Calculated properties

With HSE06 on r²SCAN geometries, we obtain for a Zn atom (bonded to 4 O; 3.36 Å from the defect) at interstitial H (charge -1; as H on metal; nearest metals In at 1.8 Å, Zn at 2.5 Å, Zn at 2.6 Å, Zn at 2.7 Å and Zn at 3.2 Å) in amorphous indium zinc oxide with an atomic In:Zn ratio of 1:3 (remark: such values missed their lab check; a learned potential made the glass; usually not the lowest form at this charge) a quadrupole coupling C_Q of ⁶⁷Zn of -16.5 MHz.
Calculations on a Zn atom (bonded to 4 O; 3.74 Å from the defect) at an O vacancy (charge +2; the missing O was bonded to 4 Zn; nearest metals Zn at 2.1 Å, Zn at 2.4 Å, Zn at 2.5 Å, Zn at 2.5 Å and Zn at 3.0 Å) in amorphous gallium zinc oxide with an atomic Ga:Zn ratio of 1:5 with HSE06 on r²SCAN geometries (remark: such values missed their lab check; a learned potential made the glass) yield a quadrupole coupling C_Q of ⁶⁷Zn of 33.5 MHz.
With r2SCAN, we obtain for a Zn atom (bonded to 4 O; 2.63 Å from the defect) at interstitial H (charge -1; as H on metal; nearest metals Zn at 1.7 Å, Zn at 1.7 Å, Zn at 2.6 Å, Zn at 2.7 Å and Zn at 2.9 Å) in amorphous indium zinc oxide with an atomic In:Zn ratio of 1:2 (remark: such values missed their lab check; a learned potential made the glass; usually not the lowest form at this charge; includes a lasting rearrangement of the glass) a quadrupole coupling C_Q of ⁶⁷Zn of 21.6 MHz and a field-gradient asymmetry η of 0.73.
Calculations on a Zn atom (bonded to 3 O; to 4 O without the defect; 2.74 Å from the defect) at an O vacancy (charge +2; the missing O was bonded to 1 Ga and 3 Zn; nearest metals Zn at 2.5 Å, Zn at 2.7 Å, Zn at 2.8 Å, Zn at 2.9 Å and Ga at 3.0 Å) in amorphous gallium zinc oxide with an atomic Ga:Zn ratio of 1:2 with LAK on r²SCAN geometries (remark: such values missed their lab check; a learned potential made the glass; includes a lasting rearrangement of the glass; the sign means little, as η is near 1) yield a quadrupole coupling C_Q of ⁶⁷Zn of 50.3 MHz.
With r²SCAN with semicore states, we obtain for a Zn atom (bonded to 4 O at 1.94 to 2.03 Å) in amorphous In-Ga-Zn oxide (In:Ga:Zn = 1:3:6) (defect-free, quenched sample 5) (remark: such values missed their lab check; a learned potential made the glass) a quadrupole coupling C_Q of ⁶⁷Zn of -23.1 MHz.
With LAK on r²SCAN geometries, we obtain for a Zn atom (bonded to 4 O; 2.49 Å from the defect) at interstitial H (charge -1; as a hydroxyl; nearest metals Zn at 2.5 Å, Zn at 2.6 Å, Zn at 2.6 Å, Ga at 2.7 Å and In at 2.7 Å) in amorphous In-Ga-Zn oxide (In:Ga:Zn = 2:1:3) (remark: such values missed their lab check; a learned potential made the glass; it may ionize in a larger cell; metals trap two of the electrons, and in HSE06 such forms are almost never as stable as charge +1; the sign means little, as η is near 1) a quadrupole coupling C_Q of ⁶⁷Zn of 16.2 MHz.
With LAK on r²SCAN geometries, we obtain for a Zn atom (bonded to 4 O at 1.91 to 2.00 Å) in amorphous gallium zinc oxide with an atomic Ga:Zn ratio of 1:1 (defect-free, quenched sample 3) (remark: such values missed their lab check; a learned potential made the glass) a quadrupole coupling C_Q of ⁶⁷Zn of -12.5 MHz.
Calculations on a Zn atom (bonded to 4 O at 1.91 to 2.04 Å) (the higher in coupling of 2 such) in amorphous indium zinc oxide with an atomic In:Zn ratio of 1:5 (defect-free, quenched sample 4) with r²SCAN with semicore states (remark: such values missed their lab check; a learned potential made the glass) yield a quadrupole coupling C_Q of ⁶⁷Zn of 24.7 MHz.
Calculations on a Zn atom (bonded to 4 O; 3.99 Å from the defect) at interstitial H (charge +1; as a hydroxyl; nearest metals Ga at 2.6 Å, In at 2.7 Å, In at 2.8 Å, In at 2.9 Å and Zn at 3.3 Å) in amorphous mixed oxide of indium, gallium and zinc in the atomic proportions 5:1:6 with r2SCAN (remark: such values missed their lab check; a learned potential made the glass) yield a quadrupole coupling C_Q of ⁶⁷Zn of 27.6 MHz and a field-gradient asymmetry η of 0.40.
Calculations on a Zn atom (neighbours O at 1.92 and 1.94 Å; H at 1.53 Å; nearest metal Zn at 2.87 Å; 1.53 Å from the defect) at an O vacancy with one H 3.0 Å away (charge -1; as H on metal; the missing O was bonded to 2 In and 1 Zn; the metals nearest to the vacant site are In at 1.4 Å, In at 2.4 Å, Zn at 2.6 Å, Ga at 3.1 Å and In at 3.7 Å) in amorphous InGaZnO4 with a low mass density of 4.75 g cm⁻³ with HSE06 on r²SCAN geometries (remark: such values missed their lab check; a learned potential made the glass; metals trap two of the electrons, and in HSE06 such forms are almost never as stable as charge +1) yield a quadrupole coupling C_Q of ⁶⁷Zn of 52.3 MHz and a field-gradient asymmetry η of 0.66.
With LAK on r²SCAN geometries, we obtain for a Zn atom (bonded to 4 O; 2.69 Å from the defect) at interstitial H (charge -1; as a hydroxyl; nearest metals Zn at 2.5 Å, In at 2.6 Å, In at 2.6 Å, Zn at 2.7 Å and In at 2.9 Å) in amorphous indium zinc oxide with an atomic In:Zn ratio of 2:1 (remark: such values missed their lab check; a learned potential made the glass; it may ionize in a larger cell; metals trap two of the electrons, and in HSE06 such forms are almost never as stable as charge +1; includes a lasting rearrangement of the glass) a quadrupole coupling C_Q of ⁶⁷Zn of 23.0 MHz.